DFT results

hexagonal Tm5Ge3C (No. 193); r2SCAN; mean Bader basin volume V_Bader of Tm: 16.1 Å3; mean Bader basin volume V_Bader of Ge: 31.1 Å3; mean Bader basin volume V_Bader of C: 16.6 Å3
SrPdP2O7 (Imma); r2SCAN; palladium 4d occupation number per atom: 8.6; palladium 4d band centre (filled states only, valence band top at zero): -2.75 eV; phosphorus 3p occupation number per atom: 1.1; phosphorus 3p band centre (filled states only, valence band top at zero): -7.32 eV; oxygen 2p occupation number per atom: 5.0; oxygen 2p band centre (filled states only, valence band top at zero): -5.01 eV
monoclinic Li2ThGeSe4 (No. 10); r2SCAN; V/N: 23.7 Å3/atom
rhombohedral SrCa2V2O8 (No. 166); r²SCAN + SOC; spin-splitting energy ΔE (VB): 0.00 meV; coefficient α of the SOC-induced valence-band spin splitting: 0.00 eV Å; conduction-band spin splitting Δc: 0.00 meV; conduction-band spin-splitting constant α: 0.00 eV Å